First-principles data

Formula; System; Functional; Remark; Lower principal strain of the electrode to fit the film (positive if tensile) [%]; Higher principal strain of the electrode to fit the film (positive if tensile) [%]
a shorted capacitor of polar (Pca21) HfO2 (111) between Ag(111) electrodes; 6 cation planes thick, fcc Ag strained to fit the film, abrupt single-domain model, polarization counted from cubic fluorite; r²SCAN+rVV10; not checked against measurements; -7.0; -4.6
shorted capacitor of tetragonal (P42/nmc) Hf0.5Zr0.5O2 (100) between O-ended IrO2(100) electrodes; 8 cation planes thick, ordered alloy, clamped to the polar phase's lattice, pseudocubic indices, fourfold axis in the plane along the polar phase's long axis, rutile IrO2 strained to fit the film, abrupt single-domain model; r²SCAN+rVV10; not checked against measurements; -4.7; -2.9